First-principles data

| compound | space group | theory | density [g cm⁻³] | cohesive energy per atom [eV/atom] | DOS at the Fermi level [per eV per atom] |
|---|---|---|---|---|---|
| CaAuP | P63/mmc | r²SCAN | 7.13 | 3.98 | 0.05 |